Compound	System	Theory	Remark	Result
vacuum-separated Hf0.5Zr0.5O2 (100) slab containing 2 cation planes and constructed from the antipolar orthorhombic structure (space group Pbca)	indexing cell: 10.0 × 5.2 × 5.1 Å, cation order: alternating Hf/Zr planes, adsorbates: none	r2SCAN+rVV10	not checked against measurements; it may have no barrier to the lower form; only metastable	E_surf (mean of both faces) 2.1 J m-2; E − E(bulk monoclinic P21/c) 1724.7 meV per cation; excess energy over the most stable geometry identified for the same slab 340 meV per cation; unsigned vacuum potential jump ΔV_vac between opposite faces 0.00 eV
freestanding (110)-oriented cubic fluorite CeO2 (Fm-3m) film 8 cation layers thick	bare slab subjected to a biaxial strain of +2%	one-shot HSE06 on r2SCAN+rVV10 orbitals and geometries	not checked against measurements	E_surf (mean of both faces, relative to the equally strained crystal) 1.2 J m-2; energy relative to the bulk cubic (fluorite, Fm-3m) phase without strain 440.6 meV per cation; energy of the equally strained crystal that it was cut from relative to the bulk cubic (fluorite, Fm-3m) phase without strain 47.1 meV per cation